First-principles data

MACE-MPA-0 (machine-learned potential) run on pyrite-type GeO2(001), 7.1 Å thick finished: surface energy per unit area = 1.16 J/m2
PBE run on CoNiAl2(110) [P4/mmm], 4.1 Å thick finished: surface energy per unit area = 1.88 J/m2
PET-MAD-S 1.6 (machine-learned potential) run on Na3AsS4(001) [I-43m], 14.0 Å thick finished: surface energy per unit area = 0.30 J/m2
r2SCAN run on baddeleyite-type HfO2(010), 7.8 Å thick (remark: doubtful: it includes the strain energy of another functional's geometry) finished: surface energy per unit area = 2.81 J/m2
PBE+D3 run on Si2CN4(100) [Aea2], 8.3 Å thick (remark: doubtful: it includes the strain energy of another functional's geometry) finished: surface energy per unit area = 1.32 J/m2
PBEsol run on TiAl4 [R-3m], (11-20) surface, 4.4 Å film (remark: doubtful: it includes the strain energy of another functional's geometry) finished: surface energy per unit area = 1.34 J/m2
vdW-DF-cx run on ordered Ta0.5Nb0.5N(10-10) [P-3m1], 10.0 Å thick (remark: doubtful: it includes the strain energy of another functional's geometry) finished: surface energy per unit area = 2.61 J/m2
revPBE+D3 run on NaAuSe(11-20) [P6_3/mmc], 4.4 Å thick (remark: doubtful: it includes the strain energy of another functional's geometry) finished: surface energy per unit area = 0.73 J/m2
PBEsol run on MnCo2(0001) [P-3m1], 17.6 Å thick (remark: doubtful: it includes the strain energy of another functional's geometry) finished: surface energy per unit area = 2.60 J/m2
PET-MAD-S 1.6 (machine-learned potential) run on ordered Zr0.25Ti0.75(0001) [P6_3/mmc], 4.7 Å thick finished: surface energy per unit area = 1.87 J/m2
r2SCAN run on MgSiO3(001) [C2/m], 5.6 Å thick finished: surface energy per unit area = 1.41 J/m2
LDA run on ordered Sb2Te1.5Se1.5(010) [Cm], 6.2 Å thick finished: surface energy per unit area = 0.46 J/m2